Calculated properties

| Compound | Space group | System | Method | Remark | Result |
|---|---|---|---|---|---|
| Pt12ScMg3 | P4/mmm, #123 | - | r²SCAN-L | - | density of states within about 0.4 eV of the Fermi level 0.770 states/eV per atom |
| Pd5FeSb | P4/mmm, #123 | neutral iron antisite on the palladium site (10-fold site), 28-atom cell, from the pure elements | GGA-PBEsol | - | defect formation energy 1.1 eV |
| Mn2ZrLiSe6 | P-3m1, #164 | neutral lithium antisite on the manganese site, 30-atom cell | PBEsol+DMFT | - | largest lasting moment of a d shell in the paramagnet 3.380 μB; largest instantaneous moment of a d shell 3.585 μB |
| Ga2BaGe2(110) surface | Cmcm, #63 | 12.2 Å film | HSEsol | - | computed band gap 0.0 eV |
| AuSb(11-20) surface | R-3m, #166 | 6.1 Å film | r²SCAN | - | surface energy 0.7 J/m2 |
| Hf3TiS8 | R-3m | sheet, 3 layers | PET-OMat-S+D3(BJ) (machine-learned potential) | - | cleavage energy 0.4 J/m2 |
| Ga4NiRuY2 | Amm2, #38 | tantalum substituting for yttrium (next to 10 Ga and 3 Ni), 1 in 8 | vdW-DF-C09 | doubtful: it includes the strain energy of another functional's geometry | substitution energy 1.9 eV |
| Pb3S2Br2 | C2/m | - | MACE-MPA-0 (machine-learned potential) | - | lowest optical phonon at the zone centre (negative if imaginary) 23.49 cm⁻¹ |
| SrH2PbO2Br2 | Cm, #8 | - | MS0 | - | computed widest gap near the Fermi level 3.580 eV; computed gap between filled and empty levels 3.580 eV |
| NbMoCr2C2 | P4mm | neutral H interstitial, 24-atom cell, from the pure elements | r²SCAN | - | defect formation energy 0.1 eV |
| Y8CuTe4Se3 | R-3m | - | MS0 | - | density of states within about 0.4 eV of the Fermi level 0.447 states/eV per atom |
| Pb2CN2Br2 | C2/m | - | SG4 | - | volume 23 Å³/atom |